Simulation summary

clean (110) facet of W, reaction Hf(MeCp)2Me(OMe) → Hf(MeCp)2(OMe)* + Me* (Hf(MeCp)2Me(OMe) = methoxo(methyl)bis(methylcyclopentadienyl)hafnium) at a full inhibitor layer of aniline (bound by aniline → C6H6N* + ½ H2; 2.7 per nm²), less one molecule per cell,, 1.48 nm² supercell, gas pressure 10 Pa by transition-state theory on rev-vdW-DF2//r²SCAN+rVV10 (remark: not checked against measurements; a lower path may exist; a product has no bond to the surface, and might desorb; an unconfirmed saddle; the product can fall back, so it assumes a further step that takes 1 s; with estimated vibrations) => log10 of the net turnover frequency in s⁻¹ at 150 °C, neglecting competing reactions -9.1, log10 of the net turnover frequency in s⁻¹ at 250 °C, neglecting competing reactions -10.7, log10 of the net turnover frequency in s⁻¹ at 350 °C, neglecting competing reactions -11.7
bare TiN(100), reaction [C6H6O3P]* + Ru(tmm)(CO)3 → [C6H6O3P]Ru(tmm)(CO)2* + CO (Ru(tmm)(CO)3 = tricarbonyl(trimethylenemethane)ruthenium) at a full inhibitor layer of phenylphosphonic acid (bound by PhPO3H2 → PC6H6O3* + ½ H2; 4.5 per nm²), 1.78 nm² cell by optB88-vdW//r²SCAN+rVV10 (remark: not checked against measurements; from a constrained structure, not a true saddle) => transition-state level, with the zero of energy at the separated reactants 5.13 eV
clean (111) facet of Cu, reaction Ru(EtCp)2 → Ru(EtCp)* + EtCp* (Ru(EtCp)2 = bis(ethylcyclopentadienyl)ruthenium) at a full inhibitor layer of butylsilane (bound by SiH3(nBu) → SiC4H11* + ½ H2; 6.1 per nm²), in-plane cell area 1.48 nm² by r²SCAN+rVV10 (remark: not checked against measurements; a surface atom is drawn up, over an unknown barrier; from a constrained structure, not a true saddle; its electronic state is in doubt) => transition-state level, with the zero of energy at the separated reactants 5.17 eV, activation energy E_a referenced to the adsorbed state 5.63 eV
amorphous SiO2 with 4.1 OH per nm², reaction [C6H5O]* + HfCl4 → Cl* + [C6H5O]HfCl3 at a full inhibitor layer of phenol (bound by phenol + OH* → C6H5O* + H2O; 4.1 per nm²), less one molecule per cell,, 1.45 nm² cell by HSE06-D3(BJ)//r²SCAN+rVV10 (remark: not checked against measurements; an unconfirmed saddle; one patch of a glass that a learned potential made; the slab has a lower form) => transition-state level, with the zero of energy at the separated reactants 0.73 eV, activation energy E_a referenced to the adsorbed state 1.45 eV
amorphous Si3N4 surface with 4.3 NH2 nm⁻² and 4.3 NH nm⁻², reaction C2H2N3* + H2O → triazole + OH* at a full inhibitor layer of 1,2,4-triazole (bound by triazole + NH2* → C2H2N3* + NH3; 3.4 per nm²), in-plane cell area 1.16 nm² by rev-vdW-DF2//r²SCAN+rVV10 (remark: r2SCAN+rVV10 missed its lab check on layers' densities and losses; a higher saddle may lie on the way; a lower path may exist; its edge-sharing tetrahedra may be unusually reactive; one patch of a glass that a learned potential made; the slab has a lower form) => activation energy E_a referenced to the adsorbed state 2.25 eV, transition-state level, with the zero of energy at the separated reactants 1.54 eV
Si0.5Ge0.5(100), with OH on each dimer's Si and H on its Ge, on alternate sides of the row versus amorphous SiO2 with 4.1 OH per nm², initial uptake of Mo(CO)6 with no inhibitor, precursor partial pressure 10 Pa by transition-state theory on ωB97M-V//r²SCAN+rVV10 (no better than guessing on published processes) (remark: r2SCAN+rVV10 missed its lab check on sticking probabilities; first steps on ideal surfaces, not a film's selectivity; one patch of a glass that a learned potential made; the slab has a lower form; this approach missed its lab check on selectivity) => log10 relative uptake rate of the hydroxylated SiGe surface with respect to SiO2 at 150 °C -5.4, log10 relative uptake rate of the hydroxylated SiGe surface with respect to SiO2 at 250 °C -4.3, log10 relative uptake rate of the hydroxylated SiGe surface with respect to SiO2 at 350 °C -3.6
amorphous MoO3, OH coverage 4.1 nm⁻² (native MoOx model), reaction MoCl5 → MoCl4* + Cl* at a full inhibitor layer of (dimethylamino)trimethylsilane (bound by SiMe3(NMe2) + H* → SiC3H9* + C2H7N; 2.7 per nm²), less one molecule per cell,, in-plane cell area 1.46 nm² by HSE06-D3(BJ)//r²SCAN+rVV10 (remark: not checked against measurements; a surface atom is drawn up, over an unknown barrier; one patch of a glass that a learned potential made) => energy of the adsorbed products relative to the separated reactants -0.66 eV
amorphous Al2O3 with 7.2 OH per 100 Å² of surface, reaction O-H* + MoO2(acac)2 → O-MoO2(acac)* + Hacac (MoO2(acac)2 = bis(acetylacetonato)dioxomolybdenum) at a full inhibitor layer of (dimethylamino)trimethylsilane (bound by SiMe3(NMe2) + H* → SiC3H9* + C2H7N; 2.7 per nm²), 1.11 nm² supercell, gas pressure 10 Pa by transition-state theory on ωB97M-V//r²SCAN+rVV10 (remark: not checked against measurements; from a constrained structure, not a true saddle; one patch of a glass that a learned potential made; the slab has a lower form; the true top may be higher; with estimated vibrations) => activation energy for reaction out of the adsorbed state from the Arrhenius equation at 250 °C 1.27 eV, log10 of the surface reaction rate constant relative to the adsorbed state, k in s⁻¹, T = 250 °C -2.1, log10(k_−1/s⁻¹) for the reverse step at 250 °C 1.0, log10 of the reaction probability per surface collision at 250 °C -12.2
amorphous HfO2 with 6.7 OH per nm², reaction O-H* + HfCpCl3 → O-Hf(C5H5)Cl2* + HCl (HfCpCl3 = trichloro(cyclopentadienyl)hafnium) at a full inhibitor layer of butanethiol (bound by BuSH + OH* → C4H9S* + H2O; 3.3 per nm²), 1.19 nm² cell, gas at 10 Pa by transition-state theory on r²SCAN+rVV10 (remark: not checked against measurements; from a constrained structure, not a true saddle; one patch of a glass that a learned potential made; with estimated vibrations) => log10 of the net turnover frequency in s⁻¹ at 150 °C, neglecting competing reactions -0.5, log10 of the net turnover frequency in s⁻¹ at 250 °C, neglecting competing reactions 0.0, log10 of the net turnover frequency in s⁻¹ at 350 °C, neglecting competing reactions -0.5
clean (0001) facet of Ru, bis(ethylcyclopentadienyl)ruthenium adsorbed on a full inhibitor layer of CF3C2H4SH (bound by CF3C2H4SH → C3H4SF3* + ½ H2; 5.7 per nm²), less one molecule per cell,, in-plane cell area 1.57 nm² by optB88-vdW//r²SCAN+rVV10 (remark: not checked against measurements; the reference layer relaxed to a lower form) => molecular E_ads, negative for exothermic adsorption -0.95 eV
Si(100)-(2×1), with one H on each dimer atom, carrying the product of Si-H* + MoO2Cl2 → Si-MoO2Cl* + HCl (with one of its O inserted into a bond of the surface), reaction MoOCl(μ-O)* + H2 → MoHO(μ-O)* + HCl, 1.18 nm² cell, gas at 10 Pa by transition-state theory on r²SCAN+rVV10 (remark: not checked against measurements; a barrierless path may exist; a lower path may exist; a spin crossing wasn't calculated; a structure isn't fully relaxed; the precursor's own reaction is doubtful) => log10 of the reaction probability per surface collision at 250 °C -14.3
wurtzite CoO(0001) with 5.7 bridging OH per nm² (a model of cobalt's native oxide), reaction HfCl4 → HfCl3* + Cl* at a full inhibitor layer of (dimethylamino)trimethylsilane (bound by SiMe3(NMe2) + H* → SiC3H9* + C2H7N; 2.8 per nm²), 1.40 nm² cell, gas at 10 Pa by transition-state theory on HSE06-D3(BJ)//r²SCAN+rVV10 (remark: not checked against measurements; a product has no bond to the surface, and might desorb; a surface atom is drawn up, over an unknown barrier; the product can fall back, so it assumes a further step that takes 1 s; with estimated vibrations) => log10 of the net turnover frequency in s⁻¹ at 150 °C, neglecting competing reactions -13.0, log10 of the net turnover frequency in s⁻¹ at 250 °C, neglecting competing reactions -10.7, log10 of the net turnover frequency in s⁻¹ at 350 °C, neglecting competing reactions -10.1
OH-functionalized 4H-SiC(0001) with one group on each top-layer Si atom, reaction O-H* + Ru(dmbd)(CO)3 → O-Ru(CO)3(dmbd·H)* (Ru(dmbd)(CO)3 = tricarbonyl(2,3-dimethylbutadiene)ruthenium), 0.98 nm² supercell, gas pressure 10 Pa by transition-state theory on optB88-vdW//r²SCAN+rVV10 (remark: r2SCAN+rVV10 missed its lab check on sticking probabilities; on the hexagonally stacked one of this polytype's two terraces; the product can fall back, so it assumes a further step that takes 1 s; with estimated vibrations) => log10 of the net turnover frequency in s⁻¹ at 150 °C, neglecting competing reactions -23.8, log10 of the net turnover frequency in s⁻¹ at 250 °C, neglecting competing reactions -22.4, log10 of the net turnover frequency in s⁻¹ at 350 °C, neglecting competing reactions -21.4, log10 of the net turnover frequency in s⁻¹ at 450 °C, neglecting competing reactions -20.6
amorphous Si2N2O with 1.7 NH2, 3.4 OH and 3.4 NH per nm², reaction N-H* + Hf(OtBu)4 → N-Hf(OtBu)3* + tBuOH (Hf(OtBu)4 = tetrakis(tert-butoxo)hafnium), 1.18 nm² cell by HSE06-D3(BJ)//r²SCAN+rVV10 (remark: r2SCAN+rVV10 missed its lab check on barriers; crowded by its periodic images; its edge-sharing tetrahedra may be unusually reactive; one patch of a glass that a learned potential made; the slab has a lower form) => transition-state level, with the zero of energy at the separated reactants -0.66 eV
clean (110) facet of Mo, reaction [C4H7O]* + MoF6 → F* + [C4H7O]MoF5* at a full inhibitor layer of butanal (bound by butanal → C4H7O* + ½ H2; 5.9 per nm²), less one molecule per cell,, in-plane cell area 1.54 nm² by rev-vdW-DF2//r²SCAN+rVV10 (remark: not checked against measurements) => energy of the adsorbed products relative to the separated reactants -1.00 eV